Simulation summary

formula & symmetry & system & functional & remark & result \\
\hline
a Ge dangling bond (backed by two Si and one Ge) with added H near the interface of SiO2 on relaxed Si0.75Ge0.25(001) & - & 0.9 Å into the Si0.75Ge0.25 from interface 1 & HSE06 & one site in one model; a lower structure may be missing; this method missed its lab check & passivation energy referenced to molecular H$_2$ (negative = exothermic, E$_F$ at mid-gap of Si$_{0.75}$Ge$_{0.25}$) -0.98 eV \\
isolated Fe⁰–La⁰ atom pair & - & classical trajectories on the repulsive branch of the lowest potential curve found, at the stated c.m. energy & scalar-relativistic r2SCAN & not checked against measurements & cross section for momentum transfer at an energy of 100 eV 3.94 Å²; cross section for momentum transfer at an energy of 300 eV 2.63 Å²; cross section for momentum transfer at an energy of 1000 eV 1.51 Å²; cross section for momentum transfer at an energy of 3000 eV 0.804 Å² \\
a-InGaZnO$_4$ (cooling rate 270 K/ps) & - & Zn atom (bonded to 4 O; 3.45 Å from the defect) at an O vacancy (charge 0; the missing O was bonded to 1 In, 1 Ga and 1 Zn; nearest metals Ga at 1.6 Å, In at 2.4 Å, Zn at 2.5 Å, Zn at 2.8 Å and In at 3.0 Å) & r2SCAN & not checked against measurements; a learned potential made the glass; it may ionize in a larger cell; with the core hole its sign may differ & ΔE$_B$(Zn 1s, initial state) with respect to the pristine-film Zn average 0.03 eV; ΔE$_B$(Zn 1s, initial state) with respect to the same site in the defect-free cell 0.02 eV \\
Cu in place of one Si atom 4.5 Å below the Si-terminated hexagonal MoSi2(10-11) surface & - & - & BEEF-vdW on rescaled rev-vdW-DF2 geometries & the same calculation in rev-vdW-DF2 missed its lab check on pure metals & reaction energy ΔE for host + Cu(s) → Cu-substituted host + Si(s) 1.18 eV \\
zb-Ga$_{0.75}$Sc$_{0.25}$N:Y with Y on 2.08% of cation sites & - & zero stress, one Ga$_{35}$Sc$_{12}$YN$_{48}$ special quasirandom structure (SQS) & r2SCAN & not checked against measurements & a-axis lattice parameter 4.609 Å \\
p(2×2) asymmetric-dimer reconstruction of clean Si(100) & - & Al atom (bonded to O and 2 C, and to Si of the surface) of intact adsorbed AlMe2(OiPr), at a coverage of 0.85/nm² & r2SCAN ΔSCF on r2SCAN+rVV10 geometries & its lab check passed, but had no case like this; its calibration, in a metal, may not carry over; at best metastable, as a reacted form is lower & aluminum 2p3/2 ionisation energy referred to the adsorbate-free surface's vacuum level after calibration against a single measured line 77.82 eV \\
tetragonal SrTiO$_3$ & I4/mcm, #140 & V$_{Sr}$, charge -1, spin 1/2, about C1 symmetry, nucleus: Sr with 12 O at 2.63 to 2.88 Å, 2.78 Å from the atom with the most spin & DD-PBE0 on HSE06 geometries & this charge is never the stable one; some of the distortion may be the host's own; the isotropic part lacks core polarization & a$_{iso}$(⁸⁷Sr) 1.13 MHz; axial hyperfine constant b(⁸⁷Sr) (with A∥ = a + 2b) -0.04 MHz \\
clean (0001) facet of Ru & - & reaction Hf(NEtMe)4 → C12H31HfN4* + H* (by C-H scission; Hf(NEtMe)4 = tetrakis(ethylmethylamido)hafnium) at a full inhibitor layer of pyridine (bound by pyridine → pyridine*; 2.5 per nm²), less one molecule per cell,, 1.57 nm² surface unit cell & r2SCAN+rVV10 & not checked against measurements & transition-state level, with the zero of energy at the separated reactants -0.73 eV; barrier height measured from the adsorbed state 0.68 eV; shift of the transition-state energy by the inhibitor, inhibited less uninhibited surface, each at its best site 2.73 eV; adsorbed-product state energy with respect to the isolated reactants -1.28 eV \\
uncovered (111) face of iridium & - & surface Ir atom (bonded to 9 Ir, and to N of the adsorbate; 0.1 Å above the adsorbate-free surface's top heavy atom; one of 3 alike) beside intact adsorbed NH, at a coverage of 0.98/nm² & r2SCAN ΔSCF on r2SCAN+rVV10 geometries & - & Ir 4f7/2 core-electron binding energy (CEBE) from E$_F$ on a scale anchored to one measured line 60.60 eV; ΔBE(Ir 4f7/2) vs. the substrate peak -0.21 eV; ΔBE_initial(Ir 4f7/2) vs. substrate peak -0.26 eV; final-state relaxation term in BE(Ir 4f7/2) − BE(substrate Ir 4f7/2) 0.05 eV \\
extra Sb atom in OSG (SiCOH) in which one quarter of the bridges are CH$_2$ & - & most stable site in each amorphous cell, cell-averaged & HSE06 on r2SCAN geometries & not checked against measurements; the glass is a bond-switching model; inside a band & charge-state transition level (2+/3+) referenced to the VBM -0.08 eV \\
wz-Al$_{0.83}$Sc$_{0.17}$N with a cation-site La concentration of 12.5% & - & zero stress, one Al$_{34}$Sc$_8$La$_6$N$_{48}$ special quasirandom structure (SQS) & r2SCAN+rVV10 & this method missed its lab check & in-plane optical dielectric constant (perpendicular to c) 5.31; electronic contribution-only relative permittivity ε$_∞$,33, 3 ∥ c 5.47 \\
Si-alloyed polar Pca2₁ ZrO$_2$ with Si on 3.12% of cation sites & - & zero stress, one Zr$_{31}$SiO$_{64}$ special quasirandom structure (SQS) & HSE06 & not checked against measurements & tr(ε$_∞$)/3 4.64 \\